Computed values

r²SCAN gives a (0 1 1) slab of copper chromium hafnium sulfide CuCrHfS4 [Imma] (terminated by a half-occupied layer of Cr over Cu) a moment within spheres of topmost atoms (Cr) of 3.03 μB. r²SCAN+U gives the (01-12) surface of NiMnF6 [R-3] (ending in F over 2 F) a moment within spheres of topmost atoms (Mn) of 2.46 μB and a moment within spheres of topmost atoms (Ni) of 1.72 μB. r²SCAN gives a (0 0 1) slab of Sr2CuFeO3S [P4/nmm] (terminated by O over Sr) a moment within spheres of topmost atoms (Fe) of 3.58 μB. r²SCAN gives the (001) surface of CoNi3 [Pmmm] (ending in half a plane of Ni over Ni and Co) a moment within spheres of topmost atoms (Ni) of 0.85 μB and a moment within spheres of topmost atoms (Co) of 2.02 μB. r²SCAN+U gives a (1 0 0) slab of Ca2FeO3Cl [P4/nmm] (terminated by Ca2FeO3Cl over Ca2FeO3Cl) a moment within spheres of topmost atoms (Fe) of 3.70 μB. r²SCAN gives a (0 0 1) slab of Ba2Gd(BO3)2Cl [P21/m] (terminated by Ba over Cl) a moment within spheres of topmost atoms (Gd) of 6.86 μB. r²SCAN predicts that a (1 1 2) slab of cesium copper fluoride Cs2CuF6 [I4/mmm] (terminated by 2 F over Cs2CuF2) has a moment within spheres of topmost atoms (Cu) of 0.51 μB. r²SCAN+U predicts that the (010) surface of FeVO4 [Cmcm] (ending in half a plane of Fe over 2 O) has a moment within spheres of topmost atoms (Fe) of 3.69 μB. r²SCAN predicts that a (01-12) slab of strontium ruthenium oxide SrRu2O8 [R-3] (terminated by O over O, Ru, O, O and Sr) has a moment within spheres of topmost atoms (Ru) of 0.22 μB. r²SCAN gives a (0 0 1) slab of zirconium iron phosphide ZrFe4P2 [P42/mnm] (terminated by ZrFe4P2 over ZrFe4P2) a moment within spheres of topmost atoms (Fe) of 2.77 μB. r²SCAN predicts that a (0 0 1) slab of intermetallic Zr3Fe [C2/m] (terminated by Zr over Zr and Fe) has a moment within spheres of topmost atoms (Fe) of 1.47 μB. r²SCAN gives a (1 0 0) slab of yttrium cobalt germanide Y3Co2Ge3 [Cmcm] (terminated by Y3Co2Ge3 over Y3Co2Ge3) a moment within spheres of topmost atoms (Co) of 1.77 μB. r²SCAN+rVV10 predicts that a (1 0 -1) slab of KCeGeSe4 [P21] (terminated by Ce over Se) has a moment within spheres of topmost atoms (Ce) of 1.02 μB. r²SCAN predicts that a (0001) slab of intermetallic Nb2Mn3Ni [P63/mmc] (terminated by a half-occupied layer of Ni over Nb) has a moment within spheres of topmost atoms (Ni) of 0.78 μB. r²SCAN+U predicts that the (010) surface of FeP3O11 [C2/c] (ending in O (out of PO3) over 2 O, 2 O (out of PO3), 2 P, half a plane of O, 2 O, PO (out of PO3), 2 O, 2 Fe, 2 O, 2 O, PO2 (out of PO3) and 2 P) has a moment within spheres of topmost atoms (Fe) of 3.93 μB. r²SCAN predicts that a (0 1 0) slab of gadolinium palladium silicide GdPd2Si [Pnma] (terminated by Pd over GdSi) has a moment within spheres of topmost atoms (Gd) of 7.07 μB. r²SCAN predicts that a (1 1 0) slab of intermetallic Ru2FeSn [Fm-3m] (terminated by Ru2FeSn over Ru2FeSn) has a moment within spheres of topmost atoms (Fe) of 3.30 μB and a moment within spheres of topmost atoms (Ru) of 0.82 μB. r²SCAN+U predicts that a (1 0 1) slab of zinc nickel oxide ZnNi9O10 [P-1] (terminated by 2 O (out of Ni2O2) over 2 Ni (out of Ni2O2), Ni2O2 and ZnNiO2) has a moment within spheres of topmost atoms (Ni) of 1.60 μB. r²SCAN gives a (1 1 -1) slab of zinc palladium fluoride ZnPdF5 [C2/c] (terminated by Zn over 2 F) a moment within spheres of topmost atoms (Pd) of 0.00 μB. r²SCAN predicts that the (110) surface of CeOs4B4 [P42/n] (ending in half a plane of Ce over B) has a moment within spheres of topmost atoms (Ce) of 0.92 μB. r²SCAN gives a (1 1 -2) slab of monoclinic KGdW2O8 (terminated by 2 O over O) a moment within spheres of topmost atoms (Gd) of 6.83 μB. r²SCAN+rVV10 gives a (0 0 1) slab of C9H8MnO6 [P21] (terminated by 2 H (out of C2H3) over 2 C (out of C2H), CH, C, H (out of C2H), C2H (out of C2H3) and CHO) a moment within spheres of topmost atoms (Mn) of 4.09 μB. r²SCAN gives a (1 0 2) slab of zinc manganese selenide Zn3MnSe4 [I-42m] (terminated by Zn3MnSe4 over Zn3MnSe4) a moment within spheres of topmost atoms (Mn) of 4.29 μB. r²SCAN+U predicts that a (1 0 0) slab of nickel niobium oxide NiNb2O6 [Pbcn] (terminated by O over Nb) has a moment within spheres of topmost atoms (Ni) of 1.69 μB.